Simulation summary

* CuAl5 in No. 47: EAM (force field) mean atomic volume 16 A^3/atom